- amorphous oxide of In and Ga in the atomic ratio 1:2, O atom (bonded to 3 In at 2.05 to 2.15 Å), non-defective cell, melt-quench realization 8: r2SCAN (remark: such values missed their lab check; a learned potential made the glass) quadrupole coupling C_Q of ¹⁷O 5.94 MHz, field-gradient asymmetry η 0.24
- amorphous Ga2O3, O atom (bonded to 3 Ga; 3.26 Å from the defect) at interstitial H (charge +1; as a hydroxyl; nearest metals Ga at 2.4 Å, Ga at 2.5 Å, Ga at 3.0 Å, Ga at 3.1 Å and Ga at 3.2 Å): LAK on r2SCAN geometries (remark: such values missed their lab check; a learned potential made the glass) quadrupole coupling C_Q of ¹⁷O 4.79 MHz
- amorphous In-Ga-Zn-O (In:Ga:Zn = 1:2:1), O atom (bonded to 2 Ga and 1 Zn; 3.90 Å from the defect) at an O vacancy (charge 0; the missing O was bonded to 2 In, 1 Ga and 1 Zn; nearest metals Zn at 1.7 Å, In at 2.1 Å, In at 2.1 Å, Ga at 2.5 Å and In at 3.3 Å): LAK on r2SCAN geometries (remark: such values missed their lab check; a learned potential made the glass) quadrupole coupling C_Q of ¹⁷O 4.56 MHz
- amorphous oxide of In and Ga in the atomic ratio 1:1, O atom (bonded to 1 In and 2 Ga; 3.53 Å from the defect) at interstitial H (charge -1; as a hydroxyl; nearest metals Ga at 2.3 Å, Ga at 2.5 Å, In at 2.5 Å, In at 3.2 Å and In at 3.2 Å): r2SCAN (remark: such values missed their lab check; a learned potential made the glass; metals trap two of the electrons, and in HSE06 such forms are almost never as stable as charge +1; includes a lasting rearrangement of the glass; the sign means little, as η is near 1) quadrupole coupling C_Q of ¹⁷O 5.82 MHz, field-gradient asymmetry η 0.96
- amorphous In-Zn oxide (In:Zn = 1:5), O atom (neighbours Zn at 1.97 Å (which has 4 O), Zn at 2.01 Å (4 O), Zn at 2.01 Å (4 O), Zn at 2.10 Å (4 O); 2.02 Å from the defect) at an O vacancy (charge +2; the missing O was bonded to 4 Zn; nearest metals Zn at 1.9 Å, Zn at 2.0 Å, Zn at 2.1 Å, Zn at 2.9 Å and Zn at 3.3 Å): r2SCAN (remark: such values missed their lab check; a learned potential made the glass) quadrupole coupling C_Q of ¹⁷O 1.84 MHz, field-gradient asymmetry η 0.84
- amorphous In-Ga-Zn-O (In:Ga:Zn = 3:2:1), O atom (bonded to 2 In, 1 Ga and 1 Zn; to 2 In and 1 Ga without the defect; 2.81 Å from the defect) at an O vacancy with one H 6.8 Å away (charge +1; as H on metal; the missing O was bonded to 2 In, 1 Ga and 1 Zn; the metals nearest to the vacant site are Zn at 1.9 Å, In at 1.9 Å, Ga at 2.3 Å, In at 2.5 Å and In at 3.4 Å): HSE06 on r2SCAN geometries (remark: such values missed their lab check; a learned potential made the glass; includes a lasting rearrangement of the glass) quadrupole coupling C_Q of ¹⁷O -3.03 MHz
- amorphous oxide of In and Ga in the atomic ratio 2:1, O atom (bonded to 3 In and 1 Ga; to 2 In and 1 Ga without the defect; 3.13 Å from the defect) at an O vacancy (charge 0; the missing O was bonded to 1 In and 2 Ga; nearest metals In at 1.5 Å, Ga at 1.9 Å, In at 3.2 Å, Ga at 3.2 Å and Ga at 3.4 Å): LAK on r2SCAN geometries (remark: such values missed their lab check; a learned potential made the glass; includes a lasting rearrangement of the glass) quadrupole coupling C_Q of ¹⁷O 2.41 MHz
- amorphous In-Ga-Zn oxide (In:Ga:Zn = 1:3:2), O atom (bonded to 1 In, 2 Ga and 1 Zn; to 1 In, 1 Ga and 1 Zn without the defect; 3.60 Å from the defect) at an O vacancy holding two H (charge +2; as one H on metal and a hydroxyl; the missing O was bonded to 2 Ga and 2 Zn; nearest metals Zn at 1.5 Å, Ga at 1.9 Å, Zn at 2.2 Å, Ga at 2.3 Å and Ga at 3.3 Å): LAK on r2SCAN geometries (remark: such values missed their lab check; a learned potential made the glass) quadrupole coupling C_Q of ¹⁷O -2.19 MHz
- amorphous In-Zn oxide (In:Zn = 1:2), O atom (bonded to 1 In and 3 Zn; 2.05 Å from the defect) at an O vacancy (charge +2; the missing O was bonded to 5 Zn; nearest metals Zn at 2.0 Å, Zn at 2.1 Å, Zn at 2.1 Å, Zn at 2.5 Å and Zn at 2.5 Å): LAK on r2SCAN geometries (remark: such values missed their lab check; a learned potential made the glass; includes a lasting rearrangement of the glass) quadrupole coupling C_Q of ¹⁷O -2.87 MHz
- amorphous In-Ga-Zn-O (In:Ga:Zn = 5:1:3), O atom (bonded to 2 In and 1 Zn; 2.51 Å from the defect) at interstitial H (charge -1; as H on metal; nearest metals In at 1.8 Å, In at 1.9 Å, Zn at 2.7 Å, Zn at 3.4 Å and In at 3.4 Å): r2SCAN (remark: such values missed their lab check; a learned potential made the glass; usually not the lowest form at this charge; includes a lasting rearrangement of the glass) quadrupole coupling C_Q of ¹⁷O 5.10 MHz, field-gradient asymmetry η 0.59
- amorphous oxide of In and Ga in the atomic ratio 1:5, O atom (bonded to 3 Ga at 1.85 to 1.90 Å) (the highest in coupling of 3 such), non-defective cell, melt-quench realization 7: HSE06 on r2SCAN geometries (remark: such values missed their lab check; a learned potential made the glass) quadrupole coupling C_Q of ¹⁷O 6.39 MHz
- melt-quenched amorphous InGaZnO4 (quench rate 3 K/ps), O atom (bonded to 4 In and 1 Zn; 2.88 Å from the defect) at an O vacancy with one H 2.3 Å away (charge -1; as H on metal; the missing O was bonded to 2 In and 1 Ga; the metals nearest to the vacant site are Ga at 1.4 Å, In at 1.8 Å, In at 2.2 Å, Ga at 3.3 Å and Zn at 3.5 Å): r2SCAN (remark: such values missed their lab check; a learned potential made the glass; metals trap two of the electrons, and in HSE06 such forms are almost never as stable as charge +1) quadrupole coupling C_Q of ¹⁷O 2.56 MHz, field-gradient asymmetry η 0.67
- amorphous In-Ga-Zn-O (In:Ga:Zn = 4:1:1), O atom (bonded to 3 In at 2.08 to 2.12 Å), non-defective cell, melt-quench realization 7: HSE06 on r2SCAN geometries (remark: such values missed their lab check; a learned potential made the glass) quadrupole coupling C_Q of ¹⁷O 5.93 MHz
- amorphous Ga-Zn oxide (Ga:Zn = 1:1), O atom (bonded to 2 Ga and 1 Zn; 3.62 Å from the defect) at an O vacancy holding two H (charge +2; as one H on metal and a hydroxyl; the missing O was bonded to 2 Ga and 1 Zn; nearest metals Zn at 1.7 Å, Ga at 1.8 Å, Ga at 3.0 Å, Ga at 3.1 Å and Ga at 3.6 Å): r2SCAN (remark: such values missed their lab check; a learned potential made the glass; includes a lasting rearrangement of the glass) quadrupole coupling C_Q of ¹⁷O 6.18 MHz, field-gradient asymmetry η 0.15
- amorphous oxide of Ga and Zn in the atomic ratio 2:1, O atom (bonded to 2 Ga and 1 Zn; 3.06 Å from the defect) at an O vacancy (charge +2; the missing O was bonded to 2 Ga and 1 Zn; nearest metals Zn at 2.2 Å, Ga at 2.7 Å, Ga at 3.3 Å, Ga at 3.5 Å and Zn at 3.5 Å): LAK on r2SCAN geometries (remark: such values missed their lab check; a learned potential made the glass) quadrupole coupling C_Q of ¹⁷O 4.55 MHz
- In2O3 in the amorphous state, O atom (bonded to 4 In; 3.07 Å from the defect) at interstitial H (charge -1; as a hydroxyl; nearest metals In at 2.5 Å, In at 2.7 Å, In at 2.8 Å, In at 2.9 Å and In at 2.9 Å): HSE06 on r2SCAN geometries (remark: such values missed their lab check; a learned potential made the glass; it may ionize in a larger cell; metals trap two of the electrons, and in HSE06 such forms are almost never as stable as charge +1; includes a lasting rearrangement of the glass) quadrupole coupling C_Q of ¹⁷O 4.81 MHz
- amorphous In-Ga-Zn-O (In:Ga:Zn = 2:1:3), O atom (bonded to 2 Ga and 1 Zn; 3.35 Å from the defect) at an O vacancy (charge 0; the missing O was bonded to 2 In, 1 Ga and 1 Zn; nearest metals In at 1.7 Å, Zn at 1.9 Å, Ga at 2.1 Å, In at 2.7 Å and Zn at 3.7 Å): r2SCAN (remark: such values missed their lab check; a learned potential made the glass) quadrupole coupling C_Q of ¹⁷O 5.86 MHz, field-gradient asymmetry η 0.36
- amorphous In-Ga-Zn-O (In:Ga:Zn = 2:1:2), O atom (bonded to 2 In and 2 Zn; 3.50 Å from the defect) at interstitial H (charge +1; as a hydroxyl; nearest metals Zn at 2.5 Å, Zn at 2.6 Å, In at 2.8 Å, In at 2.8 Å and In at 3.2 Å): HSE06 on r2SCAN geometries (remark: such values missed their lab check; a learned potential made the glass; includes a lasting rearrangement of the glass) quadrupole coupling C_Q of ¹⁷O 2.18 MHz
- amorphous In-Zn oxide (In:Zn = 1:3), O atom (bonded to 1 In and 3 Zn; 3.05 Å from the defect) at an O vacancy (charge +2; the missing O was bonded to 1 In and 3 Zn; nearest metals Zn at 2.2 Å, Zn at 2.4 Å, Zn at 2.4 Å, In at 2.6 Å and Zn at 3.1 Å): LAK on r2SCAN geometries (remark: such values missed their lab check; a learned potential made the glass) quadrupole coupling C_Q of ¹⁷O 2.82 MHz
- amorphous In-Ga-Zn-O (In:Ga:Zn = 1:1:4), O atom (bonded to 2 In and 2 Zn; 3.00 Å from the defect) at an O vacancy holding one H (charge +1; as H on metal; the missing O was bonded to 1 In, 1 Ga and 2 Zn; nearest metals Ga at 1.8 Å, Zn at 2.0 Å, In at 2.5 Å, Zn at 2.6 Å and Ga at 3.2 Å): r2SCAN (remark: such values missed their lab check; a learned potential made the glass) quadrupole coupling C_Q of ¹⁷O -2.23 MHz, field-gradient asymmetry η 0.88
- amorphous In-Ga-Zn-O (In:Ga:Zn = 1:4:1), O atom (bonded to 3 Ga; 2.72 Å from the defect) at interstitial H (charge -1; as H on metal; nearest metals Zn at 1.6 Å, Ga at 1.8 Å, Ga at 2.4 Å, Ga at 2.8 Å and Ga at 2.9 Å): HSE06 on r2SCAN geometries (remark: such values missed their lab check; a learned potential made the glass; usually not the lowest form at this charge; includes a lasting rearrangement of the glass) quadrupole coupling C_Q of ¹⁷O 5.19 MHz
- amorphous oxide of Ga and Zn in the atomic ratio 1:5, O atom (bonded to 1 Ga and 3 Zn; 3.04 Å from the defect) at an O vacancy (charge +2; the missing O was bonded to 4 Zn; nearest metals Zn at 1.9 Å, Zn at 2.0 Å, Zn at 2.3 Å, Zn at 2.4 Å and Ga at 2.9 Å): LAK on r2SCAN geometries (remark: such values missed their lab check; a learned potential made the glass) quadrupole coupling C_Q of ¹⁷O 3.28 MHz
- amorphous In-Ga-Zn-O (In:Ga:Zn = 5:1:6), O atom (bonded to 2 In and 1 Zn; 3.35 Å from the defect) at an O vacancy holding one H (charge -1; as H on metal; the missing O was bonded to 1 In, 1 Ga and 2 Zn; nearest metals Ga at 1.5 Å, Zn at 1.9 Å, In at 2.0 Å, Zn at 2.7 Å and Zn at 2.8 Å): HSE06 on r2SCAN geometries (remark: such values missed their lab check; a learned potential made the glass; it may ionize in a larger cell; metals trap two of the electrons, and in HSE06 such forms are almost never as stable as charge +1) quadrupole coupling C_Q of ¹⁷O 4.83 MHz
- amorphous In-Ga-Zn-O (In:Ga:Zn = 3:1:2), O atom (bonded to 3 In and 1 Zn; 3.93 Å from the defect) at interstitial H (charge -1; as a hydroxyl; nearest metals Ga at 2.6 Å, In at 2.7 Å, In at 2.7 Å, Zn at 2.8 Å and Zn at 2.8 Å): LAK on r2SCAN geometries (remark: such values missed their lab check; a learned potential made the glass; metals trap two of the electrons, and in HSE06 such forms are almost never as stable as charge +1; includes a lasting rearrangement of the glass) quadrupole coupling C_Q of ¹⁷O -1.37 MHz